RPBE on r²SCAN geometries run on interstitial Ti in amorphous Ti38B25N37, relaxed from the largest voids, mean over sites (remark: the same calculation in r2SCAN missed its lab check; a learned potential made the glass; other atoms move most in some hops; the glass settled further at some sites; single hops understate the barrier to diffusion) finished: lowest single-hop migration barrier = 2.10 eV, insertion energy at the transition state of the easiest hop, with respect to bulk Ti = 0.69 eV
PBEsol on r²SCAN geometries run on an extra Zn atom in amorphous Ta40W35Si25, relaxed from the largest voids, mean over sites (remark: the same calculation in r2SCAN missed its lab check; a learned potential made the glass; other atoms move most in some hops; some hops don't start from their lowest state; the glass settled further at some sites; single hops understate the barrier to diffusion) finished: lowest single-hop migration barrier = 1.23 eV, insertion energy at the transition state of the easiest hop, with respect to bulk Zn = 1.93 eV
r²SCAN run on an extra Ta atom in amorphous Ni50Zr50, relaxed from the largest voids, mean over sites (remark: this method missed its lab check; a learned potential made the glass; single hops understate the barrier to diffusion) finished: lowest single-hop migration barrier = 1.35 eV
r²SCAN run on interstitial Si in amorphous ZrB2, relaxed from the largest voids, mean over sites (remark: this method missed its lab check; a learned potential made the glass; other atoms move most in some hops; single hops understate the barrier to diffusion) finished: lowest single-hop migration barrier = 1.61 eV, insertion energy at the transition state of the easiest hop, with respect to bulk Si = 1.98 eV
PBEsol on r²SCAN geometries run on interstitial La in amorphous ZrB2, relaxed from the largest voids, mean over sites (remark: the same calculation in r2SCAN missed its lab check; a learned potential made the glass; other atoms move most in some hops; single hops understate the barrier to diffusion) finished: lowest single-hop migration barrier = 2.37 eV, insertion energy at the transition state of the easiest hop, with respect to bulk La = 4.21 eV
PBEsol on r²SCAN geometries run on interstitial Au in amorphous Ru50Zr50, relaxed from the largest voids, mean over sites (remark: the same calculation in r2SCAN missed its lab check; a learned potential made the glass; single hops understate the barrier to diffusion) finished: lowest single-hop migration barrier = 1.02 eV
RPBE on r²SCAN geometries run on interstitial Ga in amorphous Ru80P20, relaxed from the largest voids, mean over sites (remark: the same calculation in r2SCAN missed its lab check; a learned potential made the glass; single hops understate the barrier to diffusion) finished: lowest single-hop migration barrier = 0.97 eV
RPBE on r²SCAN geometries run on interstitial Zn in amorphous NbN, relaxed from the largest voids, mean over sites (remark: the same calculation in r2SCAN missed its lab check; a learned potential made the glass; other atoms move most in some hops; single hops understate the barrier to diffusion) finished: lowest single-hop migration barrier = 1.43 eV
RPBE on r²SCAN geometries run on interstitial P in amorphous Ti42Si8N50, relaxed from the largest voids, mean over sites (remark: the same calculation in r2SCAN missed its lab check; a learned potential made the glass; other atoms move most in some hops; the glass settled further at some sites; single hops understate the barrier to diffusion) finished: lowest single-hop migration barrier = 1.41 eV, insertion energy at the transition state of the easiest hop, with respect to bulk P = 1.35 eV
r²SCAN run on an extra Pd atom in amorphous Ru50Ti50, relaxed from the largest voids, mean over sites (remark: this method missed its lab check; a learned potential made the glass; single hops understate the barrier to diffusion) finished: lowest single-hop migration barrier = 1.20 eV
PBEsol on r²SCAN geometries run on interstitial Sb in amorphous Ti35Al15N50, relaxed from the largest voids, mean over sites (remark: the same calculation in r2SCAN missed its lab check; a learned potential made the glass; other atoms move most in some hops; single hops understate the barrier to diffusion) finished: lowest single-hop migration barrier = 2.23 eV, insertion energy at the transition state of the easiest hop, with respect to bulk Sb = 3.74 eV
PBEsol on r²SCAN geometries run on interstitial Re in amorphous Ni50Ta50, relaxed from the largest voids, mean over sites (remark: the same calculation in r2SCAN missed its lab check; a learned potential made the glass; single hops understate the barrier to diffusion) finished: lowest single-hop migration barrier = 1.44 eV
PBEsol on r²SCAN geometries run on an extra Zn atom in amorphous Ta75Si25, relaxed from the largest voids, mean over sites (remark: the same calculation in r2SCAN missed its lab check; a learned potential made the glass; some hops don't start from their lowest state; single hops understate the barrier to diffusion) finished: lowest single-hop migration barrier = 0.72 eV, insertion energy at the transition state of the easiest hop, with respect to bulk Zn = 1.85 eV
r²SCAN run on interstitial Bi in amorphous Ti35Al15N50, relaxed from the largest voids, mean over sites (remark: this method missed its lab check; a learned potential made the glass; a lower path may be missing; the glass settled further at some sites; other atoms move most in some hops; single hops understate the barrier to diffusion) finished: lowest single-hop migration barrier = 2.86 eV, insertion energy at the transition state of the easiest hop, with respect to bulk Bi = 4.72 eV
RPBE on r²SCAN geometries run on an extra Ag atom in amorphous Ni55W45, relaxed from the largest voids, mean over sites (remark: the same calculation in r2SCAN missed its lab check; a learned potential made the glass; other atoms move most in some hops; single hops understate the barrier to diffusion) finished: lowest single-hop migration barrier = 1.62 eV
RPBE on r²SCAN geometries run on interstitial Ge in amorphous Cu50Ta50, relaxed from the largest voids, mean over sites (remark: the same calculation in r2SCAN missed its lab check; a learned potential made the glass; single hops understate the barrier to diffusion) finished: lowest single-hop migration barrier = 0.75 eV